Calculated properties

- polar orthorhombic (Pca21) Hf₀.₇₅Zr₀.₂₅O₂ with La on 12.5% of the cation sites and compensating vacancies on 3.12% of the O sites, stress-free, one quasi-random Hf21Zr7La4O62 cell, lowest unconstrained path found for polarization reversal in 32 formula units: DFT (LDA) (remark: not checked against measurements) switching barrier 81.0 meV per formula unit